[DFT-r2SCAN] lanthanum oxybromide (LaOBr) (P4/nmm, no. 129): density = 5.95 g cm⁻³, formation energy ΔEcp relative to the most competing phases = -161 meV atom⁻¹, cohesive energy Ec = 5.99 eV per atom; vs measured: density = 6.11 g/cm³ (PbFCl type, X-ray density from lattice constants, X-ray diffraction)
[DFT-r2SCAN] TmAuO2 (P63/mmc, no. 194): density = 10.54 g cm⁻³, formation energy ΔEcp relative to the most competing phases = 59 meV atom⁻¹
[DFT-HSE06] YInF6 (Amm2, no. 38): calculated VBM–CBM gap = 6.4 eV
[DFT-r2SCAN] NpOCl (P4/nmm): heat of formation = -3.2 eV per atom
[HSE with exact exchange tuned to Koopmans' condition for each design] hole in corundum-structured Al2O3 under strains of 0% and −1.2%: self-trapping energy = 0.683 eV, Ea (hopping) = 0.122 eV, optical depth of the trap = 2.51 eV, remaining energy (after removal of the hole) = 0.000 eV
[DFT-r2SCAN] ThOsSi (P4/nmm): heat of formation = -0.7 eV per atom
[DFT-PBE] (112) KAg2Si2 surface (I4/mmm, no. 139): workfunction = 3.5 eV
[r2SCAN+rVV10] Ti2Sb (I4/mmm, no. 139): maximum local magnetic moment = 0.62 Bohr magnetons, magnetisation μ0M = 0.00 T, magnitude of the spin polarisation P at the Fermi energy = 0.0 %, E(lowest non-FM order) − E(FM) = -4 meV per magnetic atom
[DFT-r2SCAN] ecandrewsite (zinc metatitanate): calculated direct band gap = 3.50 eV; vs measured: band gap = 3.1 eV
[r2SCAN+rVV10] potassium hexafluoroplumbate (K2PbF6) (P-3m1, no. 164): total magnetic moment per atom = 0.0 μB per atom
[DFT-r2SCAN] LiAlGe (P4/nmm, no. 129): density = 3.23 g cm⁻³, cohesive energy Ec = 3.29 eV per atom, DOS at the Fermi level = 0.066 per eV per atom
[DFT-r2SCAN] TiCo2Ni (P4/mmm, no. 123): volume = 12 Å^3/atom